r2SCAN meta-GGA run on PbHoCuSe3 (Pnma) finished: enthalpy of formation = -1.19 eV atom⁻¹
r2SCAN meta-GGA run on intermetallic Ni₂RhCu (Pmmm) finished: enthalpy of formation = 0.05 eV atom⁻¹